Calculated properties

[r2SCAN+rVV10] LaScS₃ (Pnma): density = 4.11 g/cm³, energy above competing phases = -25 meV/atom, cohesive energy = 5.95 eV/atom
[r2SCAN] BaCu(SeO₃)₂ (C2/c): density = 4.54 g/cm³, energy above competing phases = -13 meV/atom, cohesive energy = 4.24 eV/atom
[r2SCAN] LiYZr₂O₆ (Pmc2₁): density = 5.04 g/cm³, cohesive energy = 6.96 eV/atom
[PBE] UB₉ (R3̄m): density = 6.55 g/cm³, energy above competing phases = 51 meV/atom, cohesive energy = 6.52 eV/atom, states at Fermi level = 0.30 per eV per atom
[r2SCAN] RbBr₅ (P4/nbm): density = 3.91 g/cm³, energy above competing phases = 19 meV/atom, cohesive energy = 1.92 eV/atom
[PBE] Sc₂Cu (I4/mmm): density = 4.23 g/cm³, energy above competing phases = 58 meV/atom, cohesive energy = 4.07 eV/atom, states at Fermi level = 1.43 per eV per atom
[r2SCAN] Pd₂Si (P6̄2m): density = 9.45 g/cm³, energy above competing phases = -115 meV/atom, cohesive energy = 4.97 eV/atom, states at Fermi level = 0.19 per eV per atom [measured: density 9.59 g/cm³]
[PBE] LuSbF₆ (P2₁/m): density = 6.26 g/cm³, energy above competing phases = 50 meV/atom, cohesive energy = 4.85 eV/atom
[r2SCAN] Ca₂SiTeO₆ (Cmc2₁): density = 3.98 g/cm³, energy above competing phases = 92 meV/atom, cohesive energy = 5.42 eV/atom
[r2SCAN] Sn2GeSbAs (P-3m1): density = 5.43 g/cm³, cohesive energy = 3.15 eV/atom, states at Fermi level = 0.05 per eV per atom
[r2SCAN] ZrPdGe (Pnma): density = 8.73 g/cm³, energy above competing phases = -150 meV/atom, cohesive energy = 5.51 eV/atom, states at Fermi level = 0.06 per eV per atom
[r2SCAN] Tl₂HgF₆ (F4̄3m): density = 6.89 g/cm³, cohesive energy = 2.92 eV/atom
[r2SCAN+D3] BiTeBr (P3m1): density = 6.55 g/cm³, energy above competing phases = -37 meV/atom [measured: density 6.65 g/cm³]
[PBE] BeGa₂Se₄ (I4̄): density = 4.79 g/cm³, energy above competing phases = -4 meV/atom, cohesive energy = 3.43 eV/atom
[r2SCAN] CsFeF₄ (I4₁/a): density = 3.58 g/cm³, energy above competing phases = 94 meV/atom, cohesive energy = 4.22 eV/atom
[r2SCAN] FeB-type ZrGe: density = 7.23 g/cm³, energy above competing phases = -27 meV/atom, cohesive energy = 5.66 eV/atom, states at Fermi level = 0.17 per eV per atom
[r2SCAN+rVV10] HgZrTeO6 (P42nm): density = 7.34 g/cm³, cohesive energy = 4.75 eV/atom
[r2SCAN] RhPdPt2 (P4/mmm): density = 16.75 g/cm³, energy above competing phases = 34 meV/atom, cohesive energy = 5.23 eV/atom, states at Fermi level = 1.35 per eV per atom
[r2SCAN] Ba₂AcBiO₆ (Pc): density = 7.50 g/cm³, energy above competing phases = 49 meV/atom, cohesive energy = 5.20 eV/atom
[r2SCAN+rVV10] Tl₆InAs₃ (P1̄), nonmagnetic calculation: density = 9.12 g/cm³, cohesive energy = 2.64 eV/atom, states at Fermi level = 0.094 per eV per atom
[r2SCAN] ScFe4Al8 (I4/mmm): density = 4.37 g/cm³, energy above competing phases = -32 meV/atom, cohesive energy = 4.33 eV/atom, states at Fermi level = 0.45 per eV per atom
[r2SCAN+U] CeCrOsO₆ (P2₁/c): density = 7.58 g/cm³
[r2SCAN] CeNi3Cd2 (R3m): density = 9.14 g/cm³, cohesive energy = 3.51 eV/atom, states at Fermi level = 0.759 per eV per atom
[PBE] GaCrS₃ (Pnma): density = 3.40 g/cm³, energy above competing phases = -10 meV/atom, cohesive energy = 3.90 eV/atom